Simulation summary

Formula  System  Theory  Remark  Result
amorphous InGaZnO4 with a low mass density of 5.24 g cm⁻³  H atom (of a hydroxyl; nearest O at 0.966 and 2.88 Å; its O has Zn at 2.03 Å (which has 4 O), Zn at 2.08 Å (4 O), Zn at 2.10 Å (4 O)) at interstitial H (charge +1; as a hydroxyl; nearest metals Zn at 2.7 Å, Zn at 2.7 Å, Zn at 2.7 Å, Zn at 3.5 Å and In at 3.8 Å)  LAK on r2SCAN geometries  such values missed their lab check, which had only other elements; a learned potential made the glass  electric quadrupole coupling constant C_Q of the ²H nucleus 0.302 MHz; EFG asymmetry parameter η 0.01
a-SiO2 with 4.1 OH/nm²  reaction O-H* + SiMe3(NC4H8) → O-SiMe2(NC4H8)* + CH4 (first ligand exchange), 1.45 nm² surface cell  transition-state theory on rev-vdW-DF2//r2SCAN+rVV10  r2SCAN+rVV10 missed its lab check on barriers; a barrierless path may exist; one patch of a glass that a learned potential made; the reference surface relaxed to a lower form  log k (base 10, s⁻¹) referenced to the adsorbed state, T = 100 °C -6.8; log k (base 10, s⁻¹) referenced to the adsorbed state, T = 200 °C -2.8; log k (base 10, s⁻¹) referenced to the adsorbed state, T = 300 °C -0.1; log k (base 10, s⁻¹) referenced to the adsorbed state, T = 400 °C 1.7